DFT results

r2SCAN run on LiAgC2N2 (R-3m) finished: strong-absorption onset (α = 10 μm⁻¹) = 2.412 eV, optical reflectance for 589 nm light = 17.07 %, refractive index n (λ = 589 nm) = 2.408, k (589 nm) = 0.001, refractive index n (λ = 193 nm) = 1.854, k (193 nm) = 0.464
PBEsol run on Ba3Au4In2 intermetallic (C2/m) finished: electronic density of states near the Fermi level (within about 0.2 eV) = 0.665 states/eV per atom